Simulation summary

* ZrS<sub>3</sub> (zirconium trisulfide) (space group P2<sub>1</sub>/m, #11), lead substituting for zirconium (PbZr), 1 out of 8: rVV10 (remark: doubtful: the moment doesn't fit the electron count, so bands are partly filled on this k-mesh) total spin moment m<sub>s</sub> of the cell 1.333 Bohr magnetons, largest single-site spin moment (m<sub>max</sub>) 0.138 Bohr magnetons
* Br<sub>6</sub>Li<sub>2</sub>MnTl (space group P-1, #2), neutral bromine vacancy (VBr) (site 2 of 3), cell size N<sub>atoms</sub> = 30: r2SCAN+rVV10 total spin moment m<sub>s</sub> of the cell 13 Bohr magnetons, largest single-site spin moment (m<sub>max</sub>) 4.205 Bohr magnetons
* NaO<sub>6</sub>Pb<sub>2</sub>Sc (space group R3, #146), neutral lead vacancy (VPb) (site 1 of 2), cell size N<sub>atoms</sub> = 30: PBEsol total spin moment m<sub>s</sub> of the cell 4 Bohr magnetons, largest single-site spin moment (m<sub>max</sub>) 0.962 Bohr magnetons
* OSbYZn (space group P4/nmm, #129), neutral antimony vacancy (VSb), cell size N<sub>atoms</sub> = 32: N12 (remark: doubtful) total spin moment m<sub>s</sub> of the cell 0.071 Bohr magnetons, largest single-site spin moment (m<sub>max</sub>) 0.007 Bohr magnetons
* RbLiCrO4 (space group P31c), F substituting for O (5-fold site), 1 in 24: r2SCAN+rVV10 total spin moment m<sub>s</sub> of the cell 1 Bohr magnetons, largest single-site spin moment (m<sub>max</sub>) 0.829 Bohr magnetons
* Pt<sub>2</sub>Se<sub>8</sub>SnV (space group P2/m, #10), niobium substituting for tin (Nb<sub>Sn</sub>), 1 out of 4: HSE06 (remark: doubtful: the cells may differ in a second way, such as a distortion that only some of them made, so their differences needn't come from the stated change) total spin moment m<sub>s</sub> of the cell 6.397 Bohr magnetons, largest single-site spin moment (m<sub>max</sub>) 1.823 Bohr magnetons
* AsNaS<sub>2</sub> (space group Cc, #9), chlorine substituting for sulfur (ClS) (4-fold site), 1 out of 16: PBEsol (remark: doubtful: the moment doesn't fit the electron count, so bands are partly filled on this k-mesh) total spin moment m<sub>s</sub> of the cell 0.777 Bohr magnetons, largest single-site spin moment (m<sub>max</sub>) 0.188 Bohr magnetons
* Cl<sub>6</sub>MnNa<sub>2</sub>Pb (space group R3, #146), selenium substituting for chlorine (SeCl) (site 1 of 2), 1 out of 24: LDA total spin moment m<sub>s</sub> of the cell 19 Bohr magnetons, largest single-site spin moment (m<sub>max</sub>) 4.761 Bohr magnetons
* MgCdZn4S6 (space group R3m), In substituting for Cd, 1 in 4: HSE06 (remark: doubtful) total spin moment m<sub>s</sub> of the cell 0.500 Bohr magnetons, largest single-site spin moment (m<sub>max</sub>) 0.125 Bohr magnetons
* Tl2GeF6 (space group Fm-3m), O substituting for F, 1 in 24: TASK total spin moment m<sub>s</sub> of the cell 1 Bohr magnetons, largest single-site spin moment (m<sub>max</sub>) 0.601 Bohr magnetons
* IK<sub>2</sub>LaO<sub>6</sub> (space group Fm-3m, #225), nitrogen substituting for oxygen (NO), N doping level: 16.7%: EV93 total spin moment m<sub>s</sub> of the cell 1 Bohr magnetons, largest single-site spin moment (m<sub>max</sub>) 0.514 Bohr magnetons
* SeTeW (space group Pmmn, #59), phosphorus substituting for selenium (PSe), 1 out of 8: r2SCAN+rVV10 (remark: doubtful) total spin moment m<sub>s</sub> of the cell 0.111 Bohr magnetons, largest single-site spin moment (m<sub>max</sub>) 0.018 Bohr magnetons